Lu/InAs(001) interface by DFT (r2SCAN) → γ_int -2.66 J/m2
In(001)/SrO(100) stack by r2SCAN+rVV10 → minimum distance across the interface d_min 2.48 angstrom, interface dipole 2.30 eV
CuCl(110)/AlP(110) stack by r2SCAN+rVV10 → ideal work of separation (W_sep) 1.35 J/m2, minimum distance across the interface d_min 2.17 angstrom, interface dipole -0.491 eV
GaSb(110) on top of NaScO2(10-14) by r2SCAN+rVV10 with HSE06 band edges → valence band offset ΔEv (positive if lower in NaScO2) 2.76 eV, conduction band offset ΔEc (positive if lower in NaScO2) -2.42 eV
Mg3Sb2(0001)/RbHoO2(10-14) stack by r2SCAN+rVV10 → ideal work of separation (W_sep) 1.02 J/m2, minimum distance across the interface d_min 1.96 angstrom, interface dipole 2.11 eV
VRh3(100)/CaO(100) stack by r2SCAN+rVV10 → minimum distance across the interface d_min 2.01 angstrom, interface dipole 3.52 eV
Mo2N(001)/SrS(100) stack by r2SCAN+rVV10 (remark: this method failed a lab check: work of separation) → ideal work of separation (W_sep) 1.07 J/m2
Fm-3m NaF(100) on F-43m CdSe(110) by r2SCAN+rVV10 → ideal work of separation (W_sep) 0.216 J/m2, minimum distance across the interface d_min 2.39 angstrom, interface dipole -1.84 eV
ML WSSe (S side down) supported on Ti(0001) by r2SCAN+rVV10 with HSE06 band edges (remark: the sheet didn't stay whole; this method failed a lab check: a barrier's change between two contacts, against spectra) → electron barrier height 0.744 eV, hole barrier height 1.19 eV
LaGaO3(001) on top of CuAlS2(110) by r2SCAN+rVV10 with HSE06 band edges → valence band offset ΔEv (positive if lower in CuAlS2) -2.37 eV, conduction band offset ΔEc (positive if lower in CuAlS2) -0.000349 eV
ScF3(100)/SnF4(001) stack by r2SCAN+rVV10 → ideal work of separation (W_sep) 0.731 J/m2, minimum distance across the interface d_min 2.00 angstrom, interface dipole -0.467 eV
ScN(100)/Y6WO12(01-12) stack by r2SCAN+rVV10 → ideal work of separation (W_sep) 1.05 J/m2, minimum distance across the interface d_min 1.99 angstrom, interface dipole -0.266 eV
Na2Se(110) on top of Ca3SnO(110), coincidence cell 2 by r2SCAN+rVV10 with HSE06 band edges → valence band offset ΔEv (positive if lower in Ca3SnO) -3.18 eV, conduction band offset ΔEc (positive if lower in Ca3SnO) -0.470 eV
hexagonal CdSe(10-10)/BaWO4(101) stack by r2SCAN+rVV10 → ideal work of separation (W_sep) 0.475 J/m2, minimum distance across the interface d_min 2.27 angstrom, interface dipole 1.77 eV
amorphous Mg0.6Al0.4O1.2 on 4H-SiC by DFT (r2SCAN) (remark: a learned potential made the glass) → mass density of the insulator 2.82 g/cm^3, ion-clamped dielectric constant of the insulator 2.71
Ca/BeTe(001) interface by r2SCAN with HSE06 band edges (remark: this method failed a lab check: a barrier's change between two contacts on one III–V crystal; this method failed a lab check: a barrier's change between two nitrides or other such compounds on Si or Ge) → electron barrier height 0.865 eV, hole barrier height 1.54 eV
SiGe (Ge content 40.625%)/Si heterojunction on Si0.875Ge0.125(001) by HSE06 with spin–orbit coupling → conduction band offset ΔEc (positive if lower in Si0.59375Ge0.40625) -0.215 eV, valence band offset ΔEv (positive if lower in Si) 0.371 eV, theoretical Eg(Si0.59375Ge0.40625) 0.892 eV, theoretical Eg(Si) 1.05 eV
Cu(110)/BP(110) contact by r2SCAN+rVV10 with HSE06 band edges (remark: this method failed a lab check: a barrier's change between two metals on one substrate) → electron barrier height 1.17 eV, hole barrier height 0.781 eV
Lu2Si2O7(110)/BaO(100) stack by r2SCAN+rVV10 → ideal work of separation (W_sep) 1.06 J/m2, minimum distance across the interface d_min 2.16 angstrom, interface dipole 3.17 eV
LaScO3(001) on top of orthorhombic SrZrO3(001) by r2SCAN+rVV10 with HSE06 band edges → valence band offset ΔEv (positive if lower in SrZrO3) 0.461 eV, conduction band offset ΔEc (positive if lower in SrZrO3) 0.996 eV
LaCu2(10-10)/BaSnO3(110) stack, coincidence cell 2 by r2SCAN+rVV10 (remark: this method failed a lab check: work of separation) → ideal work of separation (W_sep) 3.06 J/m2
Xe(110)/InAs(110) stack by r2SCAN+rVV10 → ideal work of separation (W_sep) 0.214 J/m2, minimum distance across the interface d_min 3.60 angstrom, interface dipole -0.538 eV
ML HfS2 supported on RhTe2 by r2SCAN+rVV10 with HSE06 band edges (remark: this method failed a lab check: a barrier's change between two contacts, against spectra) → electron barrier height 0.348 eV, hole barrier height 1.70 eV
In0.125Ga0.875As0.125Sb0.875/AlSb heterojunction on GaSb(001) by HSE06 with spin–orbit coupling → conduction band offset ΔEc (positive if lower in In0.125Ga0.875As0.125Sb0.875) 0.637 eV, valence band offset ΔEv (positive if lower in AlSb) 0.416 eV, theoretical Eg(In0.125Ga0.875As0.125Sb0.875) 0.404 eV, theoretical Eg(AlSb) 1.46 eV
Y3Si5/CdSe(10-10) interface by DFT (r2SCAN) → γ_int -0.720 J/m2
NbW9 in P4/mmm by DFT (r2SCAN) → magnetic moment 0.0 Bohr magnetons per atom
β-Al0.75In0.25GaO3/β-Al1.5In0.25Ga0.25O3 on β-Al1.25In0.5Ga0.25O3(−201) by a dielectric-dependent hybrid with spin–orbit coupling → conduction band offset ΔEc (positive if lower in β-Al0.75In0.25GaO3) 0.466 eV, theoretical Eg(β-Al0.75In0.25GaO3) 5.44 eV, theoretical Eg(β-Al1.5In0.25Ga0.25O3) 6.17 eV
PbTiO3/NaTa0.25Sb0.75O3 on NaNbO3(001) by a dielectric-dependent hybrid with spin–orbit coupling → valence band offset ΔEv (positive if lower in NaTa0.25Sb0.75O3) 1.98 eV, theoretical Eg(PbTiO3) 2.35 eV, theoretical Eg(NaTa0.25Sb0.75O3) 4.48 eV
Th(111)/AlGaN2(010) [wurtzite (10-10)] contact by r2SCAN+rVV10 with HSE06 band edges (remark: this method failed a lab check: a barrier's change between two metals on one substrate) → electron barrier height 1.49 eV, hole barrier height 2.90 eV
GaP(110)/Si(110) stack by r2SCAN+rVV10 → ideal work of separation (W_sep) 2.81 J/m2, minimum distance across the interface d_min 2.27 angstrom, interface dipole -0.156 eV
MgF2(100)/Si2CN4(100) stack by r2SCAN+rVV10 → ideal work of separation (W_sep) 1.28 J/m2, minimum distance across the interface d_min 1.63 angstrom, interface dipole 0.475 eV
Pm-3m KZnF3(110) on Imma SiB3(110) by r2SCAN+rVV10 → ideal work of separation (W_sep) 1.90 J/m2, minimum distance across the interface d_min 1.40 angstrom, interface dipole -0.645 eV